Task: estimate the HISS result for a 2D sheet of Sb6S2Se2Te5 (space group C2/m, no. 12) (1 layer).
Answer: calculated band gap 1.16 eV